formula, symmetry, theory, result
Zr9Ni2P4, P4/mbm, r²SCAN, percent change of axes for 1 percent of volume (a) 0.33; percent change of axes for 1 percent of volume (c) 0.35
Ba3Sn2O7, I4/mmm, r²SCAN, percent change of axes for 1 percent of volume (a) 0.33; percent change of axes for 1 percent of volume (c) 0.34
CaCd2, Imma, r²SCAN, percent change of axes for 1 percent of volume (a) 0.24; percent change of axes for 1 percent of volume (b) 0.58; percent change of axes for 1 percent of volume (c) 0.18
PdTiF6, R-3, r²SCAN, percent change of axes for 1 percent of volume (a) 0.52; percent change of axes for 1 percent of volume (c) -0.04
dolomite-type BaTi(BO3)2, R-3, r²SCAN, percent change of axes for 1 percent of volume (a) 0.06; percent change of axes for 1 percent of volume (c) 0.89
Sr3HfRuO7, I4mm, r²SCAN, percent change of axes for 1 percent of volume (a) 0.32; percent change of axes for 1 percent of volume (c) 0.35
Ca2RuO4, Pbca, r²SCAN, percent change of axes for 1 percent of volume (a) 0.58; percent change of axes for 1 percent of volume (b) 0.21; percent change of axes for 1 percent of volume (c) 0.21
Fe4 Ge2 Y1, "P42/mnm, No. 136", r²SCAN, percent change of axes for 1 percent of volume (a) 0.46; percent change of axes for 1 percent of volume (c) 0.09
β-ZnP2, -, r²SCAN, percent change of axes for 1 percent of volume (a) 0.29; percent change of axes for 1 percent of volume (b) 0.36; percent change of axes for 1 percent of volume (c) 0.35
Bi2O2Se, I4/mmm, r²SCAN, percent change of axes for 1 percent of volume (a) 0.26; percent change of axes for 1 percent of volume (c) 0.48
C1 O1 Sc2, "R-3m, No. 166", r²SCAN, percent change of axes for 1 percent of volume (a) 0.33; percent change of axes for 1 percent of volume (c) 0.35
Ga1 In1 Se2 Te2 Zn1, "C2, No. 5", r²SCAN+rVV10, percent change of axes for 1 percent of volume (a) 0.29; percent change of axes for 1 percent of volume (b) 0.32; percent change of axes for 1 percent of volume (c) 0.35